First-principles data

formula	space group	theory	mean distance from N to its 6 nearest neighbours [Å]	mean distance from C to its 6 nearest neighbours [Å]
Zr2Hf4C5N	C2	GGA-PBE	2.332	2.326